First-principles data

We ran PET-OMat-S (machine-learned potential) on IrCo4 (C2/m) (-0.8% uniaxial deformation along [100]) and found that its volume per atom is 11.7 Å3/atom.

When BaSr2AlO4F (I4/mcm) is calculated with r²SCAN, the CBM effective mass is 1.12 m_0.